CoCl2(10-14) surface, reaction Co(PEt3)* + 2 Cl* → Co vacancy + CoCl2(PEt3)(g) at a top Co atom (originally bonded to 5 Cl), cell area 1.49 nm² by HSE06-D3(BJ)//r2SCAN+rVV10 (remark: not checked against measurements; another spin state is close in energy) -> desorption energy of the etch product 3.08 eV
Re2Al (space group I4/mmm), Re on Al's site paired with one Al vacancy by PBEsol + transition-state theory with r2SCAN vibrations (remark: the same calculation in r2SCAN missed its lab check on diffusion in compounds) -> log10 of the defect's own diffusion coefficient in cm²/s at 300 °C (in the basal plane) -31.2